Computed values

Calculations on trigonal Mg2NiO3 [P-3m1] with HSE06 yield a maximum absolute local magnetic moment on Ni (atomic-sphere integration) of 1.71 μ_B and a maximum absolute local magnetic moment on O (atomic-sphere integration) of 0.13 μ_B. Calculations on orthorhombic Sr4CoFeO8 [Cmmm] with HSE06 yield a maximum absolute local magnetic moment on Fe (atomic-sphere integration) of 3.00 μ_B, a maximum absolute local magnetic moment on Co (atomic-sphere integration) of 2.92 μ_B and a maximum absolute local magnetic moment on O (atomic-sphere integration) of 0.18 μ_B. With HSE06, we obtain for trigonal BaCo2F6 [P-31m] a maximum absolute local magnetic moment on Co (atomic-sphere integration) of 2.66 μ_B. Calculations on monoclinic Ba2Cu2P2Te2O13 [C2/c] with HSE06 yield a maximum absolute local magnetic moment on Cu (atomic-sphere integration) of 0.77 μ_B. Calculations on hexagonal HoMnO3 [P6_3cm] with HSE06 (remark: 4f moments left out) yield a maximum absolute local magnetic moment on Mn (atomic-sphere integration) of 3.26 μ_B. Measurements on it find an ordered moment of 3.5 μB (hexagonal YMnO3 type, for Mn, neutron diffraction). Calculations on rhombohedral BiMn2InO6 [R3] with HSE06 yield a maximum absolute local magnetic moment on Mn (atomic-sphere integration) of 4.06 μ_B. Calculations on monoclinic FeSO4·4H2O [P2_1/c] with HSE06 yield a maximum absolute local magnetic moment on Fe (atomic-sphere integration) of 3.51 μ_B. Calculations on trigonal AcFePuO6 [P312] with HSE06 yield a maximum absolute local magnetic moment on Fe (atomic-sphere integration) of 4.03 μ_B and a maximum absolute local magnetic moment on Pu (atomic-sphere integration) of 2.15 μ_B.